ωB97M-V/SMD//B3LYP-D4 run on the aqueous cleavage of the Si-H bond of SiH2(GeH3)-H (a cluster model of SiGe) by OH⁻, 3 further explicit waters, etchant at 1 mol/L, associative path (remark: this method missed its lab check; the change with temperature is unreliable) finished: Gibbs free energy barrier at 80 °C (largest rise from the reactants or any preceding minimum) = 77.7 kJ/mol, per-bond log10 TST rate (rate in s⁻¹) for 1 M etchant at T = 80 °C = 1.4
ωB97M-V/SMD//B3LYP-D4 run on HF-mediated Si–N bond scission in the SiBN model cluster Si(NH2)3-NHBH2 in water, with 3 extra explicit water molecules and 1 M etchant, via an associative route (remark: this method missed its lab check; the change with temperature is unreliable; probably overstates the barrier, as another protonated group would leave first; ωB97M-V's Si-N barriers are far below those from measured etch rates) finished: Gibbs free energy barrier at 80 °C (largest rise from the reactants or any preceding minimum, including off-path minima) = 95.4 kJ/mol, per-bond log10 TST rate (rate in s⁻¹) for 1 M etchant at T = 80 °C = -1.3